First-principles data

* WReO6 (P4/mmm), N substituting for O (next to 2 Re), 1 in 24: DFT-PBE (remark: doubtful) N(E) within ~0.4 eV of E_F 0.144 states/eV per atom
* Si2CGe (Pmm2, #25), neutral germanium interstitial (Ge_i), 32-atom supercell: DFT (LDA) N(E) within ~0.4 eV of E_F 0.161 states/eV per atom
* Mo2CuNiAl8 (P4/mmm, #123): WC N(E) within ~0.4 eV of E_F 0.195 states/eV per atom
* Li2NbOsO6 (R-3, #148): DFT-PBEsol N(E) within ~0.4 eV of E_F 0.390 states/eV per atom, spin polarisation near the Fermi level 22.48 %
* W2Mo3N5 (P-6m2, #187), neutral tungsten-on-molybdenum antisite defect (WMo) (site 1 of 2), 40-atom supercell: LAK N(E) within ~0.4 eV of E_F 0.531 states/eV per atom
* Li2MgPb (Fm-3m): DFT-PBEsol (remark: doubtful) N(E) within ~0.4 eV of E_F 0.221 states/eV per atom
* Ag2LiZn (P4/mmm, #123): DFT (LDA) (remark: doubtful) N(E) within ~0.4 eV of E_F 0.316 states/eV per atom
* InBP2 (R3m): AM05 N(E) within ~0.4 eV of E_F 0.088 states/eV per atom
* Mn3Ge (Pm-3m): DFT (LDA) N(E) within ~0.4 eV of E_F 1.117 states/eV per atom, spin polarisation near the Fermi level 35.70 %, maximum local spin moment 1.830 Bohr magnetons [observed: Mn3Ge (D0_19, P63/mmc): ordered moment 2.4 μB (for Mn, 77 K, composition Mn3.4Ge)]
* MoAlB MAB phase, neutral molybdenum-on-aluminum antisite defect (MoAl), 30-atom supercell: DFT-PBEsol N(E) within ~0.4 eV of E_F 0.368 states/eV per atom
* TaNb3 (Fm-3m), neutral H interstitial, 32-atom cell: DFT-r2SCAN N(E) within ~0.4 eV of E_F 1.245 states/eV per atom
* Li2RhPtGa4 (R-3m, #166), neutral lithium-site vacancy (VLi), 32-atom supercell: vdW-DF2 N(E) within ~0.4 eV of E_F 0.340 states/eV per atom
* beta-diniobium nitride: DFT-PBE N(E) within ~0.4 eV of E_F 0.436 states/eV per atom
* Ge2SbGaTe5 (P3m1, #156), neutral tellurium-on-gallium antisite defect (TeGa), 36-atom supercell: DFT (LDA) N(E) within ~0.4 eV of E_F 0.310 states/eV per atom
* TaPbS2 (P6_3/mmc, #194), niobium substitutional on tantalum (NbTa), 12.5% Nb-doped: DFT-PBEsol (remark: doubtful: differences from other cells or methods may come from unequal k-meshes, smearings or other settings) N(E) within ~0.4 eV of E_F 0.329 states/eV per atom
* Fe3CoNi8 (Pmmm, #47), aluminum substitutional on nickel (AlNi) (site 2 of 5), 12.5% Al-doped: vdW-DF-cx N(E) within ~0.4 eV of E_F 0.932 states/eV per atom, spin polarisation near the Fermi level -51.90 %, maximum local spin moment 2.833 Bohr magnetons